Calculations on Y,Cl-codoped polar orthorhombic ZrO2 (Pca2₁) with Y on 6.25% of cation sites and Cl on 3.12% of anion sites (fully relaxed, one Zr30Y2O62Cl2 SQS, uniform shift-across (SA) switching path through Pbcm, O passing through the cation planes) with DFT (r2SCAN) (remark: not checked against measurements) yield a switching barrier of 116.5 meV per formula unit, an energy of the reversed state relative to the start, with the dopants left in place of 1.8 meV per formula unit and a spontaneous polarization (half the charge switched along c) of 63.7 μC/cm².

With r²SCAN+rVV10, we obtain for lutetium-doped ZrO2 in the polar Pca2_1 phase, Lu on 6.25% of cation sites with compensating V_O on 1.56% of O sites ((001) thin film, +2% epitaxial strain, one Zr30Lu2O63 SQS supercell, lowest unconstrained path found for ferroelectric switching of 32 f.u.) (remark: not checked against measurements; the path passes a structure below both polar states) a switching barrier of 12.6 meV per formula unit.

Calculations on HfO2:(Sc,W) in the polar Pca2₁ phase, on 12.5% and 6.25% of cation sites respectively (fully relaxed, one Hf26Sc4W2O64 SQS, uniform shift-across (SA) switching path through Pbcm, O passing through the cation planes) with r²SCAN+rVV10 (remark: not checked against measurements) yield a switching barrier of 171.8 meV per formula unit, an energy of the reversed state relative to the start, with the dopants left in place of -0.9 meV per formula unit and a spontaneous polarization (half the charge switched along c) of 71.0 μC/cm².

With HSE06 on r²SCAN+rVV10 geometries, we obtain for strontium-doped Hf0.5Zr0.5O2 in the polar Pca2_1 phase, Sr on 3.12% of cation sites with compensating V_O on 1.56% of O sites (ε = 0% (biaxial), (001) film, Zr16Hf15SrO63 SQS supercell, uniform P reversal, oxygen moving across the cation planes via a Pbcm structure) (remark: not checked against measurements) a switching barrier of 176.4 meV per formula unit.

With DFT (PBEsol), we obtain for polar orthorhombic (Pca21) HfO2 with Sr on 6.25% of the cation sites and compensating vacancies on 3.12% of the O sites ((111) film at +2% biaxial strain, one quasi-random Hf30Sr2O62 cell, uniform polarization reversal with the polar and spacer layers swapping roles) (remark: not checked against measurements; the polar phase is strongly distorted) a switching barrier of 48.1 meV per formula unit, an energy of the reversed state relative to the start, with the dopants left in place of 34.0 meV per formula unit and a spontaneous polarization (half the charge switched along c) of 32.1 μC/cm².

With DFT (PBEsol), we obtain for wurtzite Al0.67Sc0.33N with Zn on 4.17% of the cation sites and Si on 4.17% of the cation sites (stress-free, one quasi-random Al28Sc16Si2Zn2N48 cell, uniform polarization reversal through the layered hexagonal structure) (remark: not checked against measurements) a switching barrier of 59.8 meV per formula unit, an energy of the reversed state relative to the start, with the dopants left in place of 3.4 meV per formula unit and a spontaneous polarization (half the charge switched along c) of 111.0 μC/cm².

Calculations on zinc-doped ZrO2 in the polar Pca2_1 phase, Zn on 3.12% of cation sites with compensating V_O on 1.56% of O sites (ε = +2% (biaxial), (111) film, Zr31ZnO63 SQS supercell, uniform P reversal, oxygen moving across the cation planes via a Pbcm structure) with DFT (LDA) (remark: not checked against measurements) yield a switching barrier of 141.3 meV per formula unit, an energy of the reversed state relative to the start, with the dopants left in place of -1.5 meV per formula unit and a spontaneous polarization (half the charge switched along c) of 69.5 μC/cm².

With r²SCAN+rVV10, we obtain for Pca2₁ ZrO2 with 6.25% Ce on the cation sites ((001) thin film, +3% epitaxial strain, one Zr30Ce2O64 SQS supercell, lowest unconstrained path found for ferroelectric switching of 32 f.u.) (remark: not checked against measurements; the path passes a structure below both polar states; its saddle is one of uniform reversal) a switching barrier of 6.2 meV per formula unit.

Calculations on magnesium-doped Hf0.5Zr0.5O2 in the polar Pca2_1 phase, Mg on 6.25% of cation sites with compensating V_O on 3.12% of O sites (ε = -2% (biaxial), (001) film, Hf15Zr15Mg2O62 SQS supercell, uniform P reversal, oxygen moving across the cation planes via a Pbcm structure) with HSE06 on r²SCAN+rVV10 geometries (remark: not checked against measurements) yield a switching barrier of 158.7 meV per formula unit.

With DFT (PBEsol), we obtain for calcium-doped HfO2 in the polar Pca2_1 phase, Ca on 6.25% of cation sites with compensating V_O on 3.12% of O sites (uniform switching through the tetragonal structure, (111) film, ε_biax = 0%, one quasirandom Hf30Ca2O62 cell) (remark: not checked against measurements; the tetragonal structure is distorted) a switching barrier of 52.1 meV per formula unit, an energy of the reversed state relative to the start, with the dopants left in place of 37.8 meV per formula unit and a spontaneous polarization (half the charge switched along c) of 45.2 μC/cm².

With DFT (r2SCAN), we obtain for wurtzite Al0.67Sc0.33N with 8.33% Ca and 8.33% Ti on the cation sublattice (fully relaxed, one Al24Sc16Ti4Ca4N48 SQS, uniform switching through the layered hexagonal (P6_3/mmc) structure) (remark: not checked against measurements) a switching barrier of 67.8 meV per formula unit, an energy of the reversed state relative to the start, with the dopants left in place of 20.6 meV per formula unit and a spontaneous polarization (half the charge switched along c) of 99.2 μC/cm².

Calculations on wurtzite GaN with Mg on 12.5% of the cation sites and W on 4.17% of the cation sites (stress-free, one quasi-random Ga40Mg6W2N48 cell, lowest unconstrained path found for polarization reversal in 48 formula units) with r²SCAN+rVV10 (remark: not checked against measurements) yield a switching barrier of 101.2 meV per formula unit.

Calculations on wurtzite Al0.75Sc0.25N with 4.17% Mg and 4.17% Si on the cation sublattice (fully relaxed, one Al32Sc12Si2Mg2N48 SQS, lowest unconstrained polarization switching pathway found for 48 f.u.) with DFT (r2SCAN) (remark: not checked against measurements) yield a switching barrier of 75.2 meV per formula unit.

Calculations on charge-compensated La/Gd co-doped polar orthorhombic Hf0.5Zr0.5O2 (Pca2_1) with La on 3.12% and Gd on 3.12% of cation sites and vacancies on 1.56% of O sites (stress-free, single Hf15Zr15LaGdO63 special quasirandom structure, collective polarization reversal through the nonpolar tetragonal intermediate) with DFT (r2SCAN) (remark: not checked against measurements) yield a switching barrier of 54.8 meV per formula unit, an energy of the reversed state relative to the start, with the dopants left in place of 29.4 meV per formula unit and a spontaneous polarization (half the charge switched along c) of 46.2 μC/cm².

Calculations on polar orthorhombic (Pca21) HfO2 with Y on 6.25% of the cation sites and Ta on 6.25% of the cation sites ((001) film at 0% biaxial strain, one quasi-random Hf28Y2Ta2O64 cell, uniform polarization reversal with the polar and spacer layers swapping roles) with r²SCAN+rVV10 (remark: not checked against measurements) yield a switching barrier of 72.0 meV per formula unit, an energy of the reversed state relative to the start, with the dopants left in place of -1.9 meV per formula unit and a spontaneous polarization (half the charge switched along c) of 53.5 μC/cm².

With HSE06 on r²SCAN+rVV10 geometries, we obtain for polar orthorhombic (Pca21) Hf0.5Zr0.5O2 with Be on 3.12% of the cation sites and compensating vacancies on 1.56% of the O sites ((001) film at 0% biaxial strain, one quasi-random Zr16Hf15BeO63 cell, uniform polarization reversal with the polar and spacer layers swapping roles) (remark: not checked against measurements) a switching barrier of 47.3 meV per formula unit.